Formula; Space group; System; Theory; Theoretical electronic band gap [eV]
trigonal Zn5CdSSe5; P3m1; -2.4% axial strain along [11-20] at fixed cross-section; r2SCAN0; 3.3